DFT results

InGaZnO<sub>4</sub> in the amorphous phase, O atom (of a hydroxyl; neighbours Zn at 2.08 Å (which has 4 O), In at 2.22 Å (6 O), Zn at 2.26 Å (5 O); H at 0.969 Å; 0.97 Å from the defect) at interstitial H (charge -1; as a hydroxyl; nearest metals Zn at 2.4 Å, Zn at 2.5 Å, In at 2.6 Å, Zn at 3.0 Å and Ga at 3.4 Å) | LAK on r2SCAN geometries (remark: such values missed their lab check; a learned potential made the glass; metals trap two of the electrons, and in HSE06 such forms are almost never as stable as charge +1) | ¹⁷O quadrupolar coupling constant C_Q: -7.03 MHz | quadrupolar asymmetry: 0.50